{"compound": "gaseous CrO2Et2", "system": "name: diethyldioxochromium", "method": "G0W0@ωB97X-D3(BJ)//ωB97X-D3(BJ)", "remark": "not checked against measurements", "E_B of occupied level 7 (numbered from the HOMO, degenerate levels grouped) [eV]": 13.1, "E_B of occupied level 8 (numbered from the HOMO, degenerate levels grouped) [eV]": 13.1, "E_B of occupied level 9 (numbered from the HOMO, degenerate levels grouped) [eV]": 13.4, "E_B of occupied level 10 (numbered from the HOMO, degenerate levels grouped) [eV]": 13.7, "E_B of occupied level 11 (numbered from the HOMO, degenerate levels grouped) [eV]": 13.8, "E_B of occupied level 12 (numbered from the HOMO, degenerate levels grouped) [eV]": 14.1}
{"compound": "gaseous GeFI2", "system": "name: fluorodiiodogermyl radical", "method": "G0W0@ωB97X-D3(BJ)//ωB97X-D3(BJ)", "remark": "not checked against measurements", "E_B of occupied level 7 (numbered from the HOMO, degenerate levels grouped) [eV]": 11.6, "E_B of occupied level 8 (numbered from the HOMO, degenerate levels grouped) [eV]": 12.1, "E_B of occupied level 9 (numbered from the HOMO, degenerate levels grouped) [eV]": 14.1, "E_B of occupied level 10 (numbered from the HOMO, degenerate levels grouped) [eV]": 14.7, "E_B of occupied level 11 (numbered from the HOMO, degenerate levels grouped) [eV]": 15.0, "E_B of occupied level 12 (numbered from the HOMO, degenerate levels grouped) [eV]": 17.6}
{"compound": "gaseous B(allyl)Cl2", "system": "name: (allyl)dichloroborane", "method": "G0W0@ωB97X-D3(BJ)//ωB97X-D3(BJ)", "E_B of occupied level 7 (numbered from the HOMO, degenerate levels grouped) [eV]": 14.0, "E_B of occupied level 8 (numbered from the HOMO, degenerate levels grouped) [eV]": 14.3, "E_B of occupied level 9 (numbered from the HOMO, degenerate levels grouped) [eV]": 14.8, "E_B of occupied level 10 (numbered from the HOMO, degenerate levels grouped) [eV]": 15.5, "E_B of occupied level 11 (numbered from the HOMO, degenerate levels grouped) [eV]": 16.3, "E_B of occupied level 12 (numbered from the HOMO, degenerate levels grouped) [eV]": 17.2}
{"compound": "gaseous Sc(OH)(OiPr)2", "system": "name: hydroxodiisopropoxoscandium", "method": "G0W0@ωB97X-D3(BJ)//ωB97X-D3(BJ)", "remark": "not checked against measurements", "E_B of occupied level 7 (numbered from the HOMO, degenerate levels grouped) [eV]": 13.7, "E_B of occupied level 8 (numbered from the HOMO, degenerate levels grouped) [eV]": 14.6, "E_B of occupied level 9 (numbered from the HOMO, degenerate levels grouped) [eV]": 15.2, "E_B of occupied level 10 (numbered from the HOMO, degenerate levels grouped) [eV]": 15.8, "E_B of occupied level 11 (numbered from the HOMO, degenerate levels grouped) [eV]": 16.0, "E_B of occupied level 12 (numbered from the HOMO, degenerate levels grouped) [eV]": 19.0}
{"compound": "gaseous SnMe2(vinyl)", "system": "name: dimethyl(vinyl)tin", "method": "G0W0@ωB97X-D3(BJ)//ωB97X-D3(BJ)", "remark": "not checked against measurements", "E_B of occupied level 7 (numbered from the HOMO, degenerate levels grouped) [eV]": 14.2, "E_B of occupied level 8 (numbered from the HOMO, degenerate levels grouped) [eV]": 14.5, "E_B of occupied level 9 (numbered from the HOMO, degenerate levels grouped) [eV]": 14.8, "E_B of occupied level 10 (numbered from the HOMO, degenerate levels grouped) [eV]": 15.7, "E_B of occupied level 11 (numbered from the HOMO, degenerate levels grouped) [eV]": 18.7, "E_B of occupied level 12 (numbered from the HOMO, degenerate levels grouped) [eV]": 22.0}
{"compound": "gaseous MoO2", "system": "name: molybdenum dioxide", "method": "G0W0@ωB97X-D3(BJ)//ωB97X-D3(BJ)", "remark": "not checked against measurements", "E_B of occupied level 7 (numbered from the HOMO, degenerate levels grouped) [eV]": 12.7, "E_B of occupied level 8 (numbered from the HOMO, degenerate levels grouped) [eV]": 13.0, "E_B of occupied level 9 (numbered from the HOMO, degenerate levels grouped) [eV]": 13.4, "E_B of occupied level 10 (numbered from the HOMO, degenerate levels grouped) [eV]": 13.5, "E_B of occupied level 11 (numbered from the HOMO, degenerate levels grouped) [eV]": 13.9, "E_B of occupied level 12 (numbered from the HOMO, degenerate levels grouped) [eV]": 14.1}
{"compound": "gaseous ZrHCl2", "system": "name: dichlorohydridozirconium", "method": "G0W0@ωB97X-D3(BJ)//ωB97X-D3(BJ)", "remark": "not checked against measurements", "E_B of occupied level 7 (numbered from the HOMO, degenerate levels grouped) [eV]": 24.6, "E_B of occupied level 8 (numbered from the HOMO, degenerate levels grouped) [eV]": 37.9, "E_B of occupied level 9 (numbered from the HOMO, degenerate levels grouped) [eV]": 38.5}
{"compound": "gaseous La(NH2)", "system": "name: amidolanthanum", "method": "G0W0@ωB97X-D3(BJ)//ωB97X-D3(BJ)", "remark": "not checked against measurements", "E_B of occupied level 7 (numbered from the HOMO, degenerate levels grouped) [eV]": 27.2}
{"compound": "gaseous Zr(SH)4", "system": "name: tetrakis(sulfanyl)zirconium", "method": "G0W0@ωB97X-D3(BJ)//ωB97X-D3(BJ)", "remark": "not checked against measurements", "E_B of occupied level 7 (numbered from the HOMO, degenerate levels grouped) [eV]": 22.0, "E_B of occupied level 8 (numbered from the HOMO, degenerate levels grouped) [eV]": 22.3, "E_B of occupied level 9 (numbered from the HOMO, degenerate levels grouped) [eV]": 37.7}
{"compound": "gaseous Te(SiMe3)", "system": "name: (trimethylsilyl)tellurium", "method": "G0W0@ωB97X-D3(BJ)//ωB97X-D3(BJ)", "remark": "not checked against measurements", "E_B of occupied level 7 (numbered from the HOMO, degenerate levels grouped) [eV]": 13.8, "E_B of occupied level 8 (numbered from the HOMO, degenerate levels grouped) [eV]": 14.1, "E_B of occupied level 9 (numbered from the HOMO, degenerate levels grouped) [eV]": 14.6, "E_B of occupied level 10 (numbered from the HOMO, degenerate levels grouped) [eV]": 15.5, "E_B of occupied level 11 (numbered from the HOMO, degenerate levels grouped) [eV]": 18.3, "E_B of occupied level 12 (numbered from the HOMO, degenerate levels grouped) [eV]": 19.2}
{"compound": "gaseous Fe(CO)3(py)", "system": "name: tricarbonyl(pyridine)iron", "method": "G0W0@ωB97X-D3(BJ)//ωB97X-D3(BJ)", "remark": "not checked against measurements", "E_B of occupied level 7 (numbered from the HOMO, degenerate levels grouped) [eV]": 11.6, "E_B of occupied level 8 (numbered from the HOMO, degenerate levels grouped) [eV]": 12.1, "E_B of occupied level 9 (numbered from the HOMO, degenerate levels grouped) [eV]": 12.2, "E_B of occupied level 10 (numbered from the HOMO, degenerate levels grouped) [eV]": 13.4, "E_B of occupied level 11 (numbered from the HOMO, degenerate levels grouped) [eV]": 13.7, "E_B of occupied level 12 (numbered from the HOMO, degenerate levels grouped) [eV]": 14.0}
{"compound": "gaseous SeMe(NCO)", "system": "name: (isocyanato)(methyl)selenium", "method": "G0W0@ωB97X-D3(BJ)//ωB97X-D3(BJ)", "E_B of occupied level 7 (numbered from the HOMO, degenerate levels grouped) [eV]": 16.0, "E_B of occupied level 8 (numbered from the HOMO, degenerate levels grouped) [eV]": 16.5, "E_B of occupied level 9 (numbered from the HOMO, degenerate levels grouped) [eV]": 17.5}